| Compound | System | Theory | Remark | Mean CN_eff(Nd) | Average Nd bond length [Å] | Mean Bader charge qB of neodymium [e] | Minimum Nd–Nd separation [Å] | Shortest Nd–V_O distance [Å] | Bond-vector change averaged over bonds far from the dopants [Å] |
|---|---|---|---|---|---|---|---|---|---|
| unsupported 6-cation-layer (001) slab cleaved from ferroelectric o-ZrO2 (Pca21) | P ∥ c, 1×2 supercell of area 53 Å², 2 OH⁻/H⁺ adsorbate pairs on the +/− polar faces, 2 Nd on Zr sites plus 1 V_O, dopants in the first cation layer at the − face | r2SCAN+rVV10 | not checked against measurements | 5.2 | 2.354 | 2.17 | 5.23 | 2.06 | 0.01 |